DFT results

GaF<sub>3</sub>(01-12) slab at its fivefold-coordinated site, reaction Ga(OCH3)* + F* + Si(CH3)3(OCH3)(g) → Ga(OCH3)2* + SiF(CH3)3(g) at a top Ga atom (originally bonded to 5 F), 2.01 nm² supercell by RPBE//r2SCAN+rVV10 (remark: not checked against measurements; a state may be metastable) -> energy of reaction for ligand uptake 0.12 eV
amorphous HfO2 with 6.7 F per nm², reaction HfBr* + F* + HBr(g) → HfBr2* + HF(g) at a top Hf atom (originally bonded to 5 F and 1 O), 1.19 nm² cell by rev-vdW-DF2//r2SCAN+rVV10 (remark: not checked against measurements; a state may be metastable; one patch of a glass that a learned potential made; the surface is metastable, as it has a lower form) -> energy of reaction for ligand uptake 0.33 eV
bare h-La<sub>2</sub>O<sub>3</sub>(0001) slab, reaction La(HCOO)* + HCOOH(g) → La(HCOO)2* + H* (on O) at a top La atom (originally bonded to 6 O), 1.20 nm² supercell by ωB97M-V//r2SCAN+rVV10 (remark: not checked against measurements) -> energy of reaction for ligand uptake -2.31 eV
fluorinated monoclinic ZrO2(-111), with 18.0 F per nm², reaction Zr(acac)2* + F* + Sn(acac)2(g) → Zr(acac)3* + SnF(acac)(g) at a top Zr atom (originally bonded to already come out onto the surface, 6.4 Å from its site, and has 6 F), in a rebuilt form of the surface, 1.33 nm² cell by HSE06-D3(BJ)//r2SCAN+rVV10 (remark: not checked against measurements; crowded by its periodic images; includes a rearrangement of the surface; the surface has many rebuilt forms, and lower ones may exist; the surface is metastable, as it has a lower form) -> energy of reaction for ligand uptake -0.13 eV